DFT results

## SnCd2SSe2 [P3m1]
r²SCAN results
volume per atom: 23 Å³ per atom

## AlCo<sub>2</sub>Ge<sub>2</sub> [P-3m1, #164]
OFR2 results
volume per atom: 13 Å³ per atom

## GeHf [Pnma, #62]
LDA results
DOS within ~0.4 eV of E<sub>F</sub>: 0.293 states/eV per atom

## AlCoRhZr [F-43m, #216]
PBEsol+SOC results
remark: not the ground state
magnetic moment per atom: 0.2 Bohr magnetons per atom

## AuInSeTe [P1, #1]
GGA-PBEsol results
isotropic aggregate V<sub>P</sub>: 2.261 km s⁻¹
polycrystalline transverse sound velocity: 1.176 km s⁻¹
Θ<sub>D</sub> (elastic): 129.6 K

## GaIn4As3P2 [R3m], at 3 GPa
PET-OMat-S (machine-learned potential) results
volume per atom: 26 Å³ per atom

## MoTa<sub>3</sub> [Immm, #71]
EAM (force field) results
volume per atom: 17 Å³ per atom

## LiYTe2 [P-3m1]
r²SCAN results
unit cell dimension a: 4.305 Å
c-axis length: 7.160 Å
ρ: 5.072 g cm⁻³
nearest-neighbor distance averaged over all atoms: 3.053 Å